Computed values

At the r2SCAN level, OsMnTa₂ (P4/mmm, no. 123) shows a net spin moment of 0.00 μB per atom. According to AM05, a substitutional Sn impurity at the As site (Sn_As) (8-fold site) in CuYbAs₂ (P4/nmm, no. 129) (1 out of 16) has a near-Fermi-level density of states (DOS, window half-width ≈ 0.4 eV) of 0.251 states/eV per atom. At the HSE06 level, Pb2SnHgTe4 (P2/m) shows a near-Fermi-level density of states (DOS, window half-width ≈ 0.4 eV) of 0.180 states/eV per atom. At the r2SCAN level, Sn₃Pt₂Sc₃ (P-62m, no. 189) shows a near-Fermi-level density of states (DOS, window half-width ≈ 0.2 eV) of 0.441 states/eV per atom. According to HSEsol, the (110) face of Zn₂Au₂Ti (Cmcm, no. 63) (8.2 Å thin film) has an electron work function of 4.25 eV. At the PBEsol level, CuNiF₆ (R-3, no. 148) shows a net spin moment of 0.12 μB per atom. At the r2SCAN level, a neutral missing In atom (v_In) in InAu₄Sc₂Mg (R-3m, no. 166) (32-atom host supercell) shows a mean radial shift ⟨Δr⟩ of the defect's first neighbours (negative if inward) of -0.060 Å and a maximum host-atom displacement of 0.104 Å. At the WC level, Sn₇BeRu₄ (Cm, no. 8) (near configuration) shows a near-Fermi-level density of states (DOS, window half-width ≈ 0.4 eV) of 0.604 states/eV per atom. At the PBEsol level, Co₂Mo₄NbTi₅ (I4/mmm, no. 139) shows a V/N of 14.6 A^3/atom. According to r2SCAN, a substitutional Pb impurity at the In site (Pb_In) (next to 12 Cu, 3 In and 1 Mg) in In₃Cu₈Mg (P3m1, no. 156) (1 out of 9) has an energy of substitution of 0.78 eV. At the r2SCAN+rVV10 level, a substitutional Ru impurity at the In site (Ru_In) in thortveitite-type indium disilicate (1 out of 6) shows a total magnetization of the cell of 1 Bohr magnetons and a largest local magnetic moment (spin contribution) of 0.715 Bohr magnetons. According to HSE06, the (001) face of WTa₂O₆ (P4₂/mnm, no. 136) (4.2 Å thin film) has an electron work function of 2.82 eV. At the PBEsol level, Zn₂Cd₄Se₅Te (Cm, no. 8) shows a direction-averaged hole mass mh (harmonic mean) of 0.178 mₑ. According to sX-LDA, the (100) face of Al₂CuAgS₄ (I-42m, no. 121) (13.3 Å thin film) has a calculated E_gap of 1.41 eV. At the r2SCAN level, a neutral Al vacancy in Ti2Mn2Ir2ZnAl (P-4m2) (32-atom cell, from the pure elements) (remark: doubtful) shows an E_f of 2.53 eV. At the LDA level, a substitutional Si impurity at the Ge site (Si_Ge) (site 1 of 5) in GaTi₄Ge₇ (C2, no. 5) (1 out of 28) (remark: doubtful: it includes the strain energy of another functional's geometry) shows an energy of substitution of -0.10 eV.